First-principles data

KNaZn₂F₆ in Fm-3m
functional: SevenNet-l3i5 (machine-learned potential)
elastic Debye temperature: 411.9 K

In₂AlN₃ in Cmc2₁
functional: DFT-PBE
elastic Debye temperature: 467.4 K

Mg₄SnSiGe₂O₁₂ in P1
functional: rigid-ion Morse (force field)
elastic Debye temperature: 526.5 K

ZnCdO₂ in P4/mmm
functional: DFT-r2SCAN
elastic Debye temperature: 418.4 K

Cd3In in R-3m
functional: DFT-PBEsol
remark: doubtful: it relaxed to a cell whose proportions differ from the given one's by over 8%
elastic Debye temperature: 148.8 K

Al₂PN in P-4m2
functional: DFT-PBEsol
elastic Debye temperature: 627.1 K

LiCo₃Fe₃Si₃Ge in R3m
functional: PET-OMat-S (machine-learned potential)
elastic Debye temperature: 507.6 K

B2 LiMg in Pm-3m
functional: DFT-PBEsol
elastic Debye temperature: 443.8 K